| formula | space group | system | functional | remark | result | experiment |
|---|---|---|---|---|---|---|
| Ti2Ta2NbCo5 | P4/mmm | (110) plane strained biaxially by +1.5% | PBE | - | volume 13.8 Å³/atom | - |
| rutile titanium dioxide | - | (001) plane strained biaxially by -0.5% | r²SCAN | - | static dielectric constant 349.7 | unstrained TiO2 (rutile, P42/mnm): static permittivity 90 (microwave substrate) |
| LiFeF4 | Cmmm | - | LAK | not the ground state | magnetic moment 0.83 μB/atom | - |
| Sr2Hg4CdSn | R-3m | - | WC | - | density of states within about 0.2 eV of the Fermi level 0.493 states/eV per atom | - |
| MnFePt2Ni4 | C2/m | +2.25% uniaxial strain along [001] | MACE-MPA-0 (machine-learned potential) | - | energy relative to the unstrained cell 4.758 meV/atom; uniaxial stress, positive in tension 5.136 GPa | - |
| Pb2GaNbO6 | P4/mmm | - | r²SCAN | - | calculated band gap 1.49 eV | - |
| HfSi3C4 | P3m1 | - | PBEsol | - | calculated band gap 0.89 eV | - |
| CsRbLu2Se4 | P-1 | P-1-type ordering | PBE | - | calculated band gap 1.96 eV | - |
| Lu2FeCoC2 | Pmmm | - | r²SCAN | doubtful: the average over energy may be far from the value at the Fermi level itself, and can even change the other way | density of states within about 0.2 eV of the Fermi level 0.342 states/eV per atom | - |
| WMoO6 | P21 | -0.75% uniaxial strain along [010] | PBE | doubtful | electron effective mass 0.56 m_e | - |
| LaHf3Bi5 | P-62m | - | PET-OMat-S (machine-learned potential) | without LO-TO splitting | highest zone-center phonon 151 cm-1 | - |
| 3C-gallium phosphide | - | -1% [110] uniaxial strain | PW91 | - | electron effective mass 0.31 m_e | GaP (F-43m): electron mass 0.25 m_e (n-type, cyclotron mass, B along [100], pulsed-field cyclotron resonance) |
| FeF2 | P42/mnm | +2% uniaxial strain along [110], other dimensions held | LDA | not the ground state | magnetic moment 1.33 μB/atom | FeF2 (amorphous): saturation moment per atom 1.3 μB (film, approximate; saturated at high field, below 21 K, magnetization) |
| GeMgO2 | P21/m | on the lattice of SnMgO2 | PBE+D3(BJ) | - | hole mass (harmonic mean over directions) 1.019 m_e | - |
| W4Se5S3 | Cm | (100) plane strained biaxially by -2.4% | GFN1-xTB (tight binding) | - | volume 17.4 Å³/atom | - |
| Mg2GeZnO4 | P4mm | - | PBE | - | volume 12.0 Å³/atom | - |